According to GGA-PBE, In substituting for Al in Heusler VMn2Al (space group Fm-3m) (1 in 8) (remark: doubtful) has a lattice parameter along the a axis of 5.845 Å, a ⟨d⟩ from the doped site to its 8 NNs of 2.605 Å and a change in average atomic volume of 1.717 %. When ZnTe (cubic, F-43m) is measured, the electron affinity is 3.53 eV (298 K). At the DFT-LDA level, wurtzite ZnTe(11-20) surface (6.5 Å thick film) shows a conduction band minimum below the vacuum level of 3.5 eV. At the r²SCAN level, a neutral Sb vacancy (V_{Sb}) (site 1 of 6) in GaAlSb2 (space group P3m1) (36-atom supercell, referenced to the pure elements) (remark: doubtful: it includes the strain energy of another functional's geometry) shows a ΔEf of 2.9 eV. Experimentally, Bi2Te3 (R-3m) has a formation enthalpy of -77.4 kJ/mol (298 K). At the r²SCAN level, Bi2Te3 (space group R-3m) (remark: doubtful: it includes the strain energy of another functional's geometry) shows a ΔHf of -0.2 eV/atom. According to GGA-PBE, Si-XII(10-11) surface (19.8 Å thick hydrogen-passivated film) has an ionization potential of 4.1 eV. According to GGA-PBEsol, a neutral Li vacancy (V_{Li}) in LiHS (space group Ama2) (supercell of 48 atoms) has a total spin moment per cell of 1 μB and a largest on-site spin moment of 0.075 μB. According to r2SCAN0, W3MoSe8 (space group Imm2) has a theoretical largest energy gap near the Fermi level of 2.193 eV and a theoretical energy gap between occupied and unoccupied states of 2.193 eV. According to DFT-LDA, Cd2TeSe (space group P-4m2) has a K0 of 52 GPa.